MoGeSi (Cmmm, No. 65) / MS0 / ΔE$_f$: -0.24 eV atom⁻¹
Ga5N2As2Sb (R3m), +1% biaxial strain in the (0001) plane / SevenNet-0 (machine-learned potential) / lowest zone-center optical phonon frequency (negative if imaginary): 29.64 cm⁻¹
CoV (Pm-3m) / TPSS / magnetic moment per atom: 0.96 μB/atom
Zr$_3$Pd$_4$As$_4$ (I$\bar{4}$2m, No. 121) / PET-OMAD-S (machine-learned potential) / bulk modulus B: 110 GPa
CaLa$_2$YRu (P4/mmm, No. 123) / MACE-MPA-0 (machine-learned potential) / bulk modulus B: 46 GPa
Sc$_3$Zn$_2$Ga (P$\bar{3}$m1, No. 164) / LDA / atomic volume: 17.2 Å³/atom
SrSiNb$_2$O$_8$ (C2/m, No. 12) / LDA (remark: doubtful: it includes the strain energy of another functional's geometry) / ΔE$_f$: -3.05 eV atom⁻¹
CrMn2Ni (P4/mmm), -0.75% uniaxial strain along [100] / PET-OMat-S (machine-learned potential) / lowest zone-center optical phonon frequency (negative if imaginary): 163.9 cm⁻¹